Formula & Symmetry & Case & Theory & Density of states within about 0.4 eV of the Fermi energy [states/eV per atom] \\
\hline
zirconium nickel phosphide ZrNi2P2 & I4/mmm & Mo_Zr, 1 out of 5 & PBEsol & 0.421 \\
TiMo3 intermetallic & Fm-3m & - & revTPSS & 0.827 \\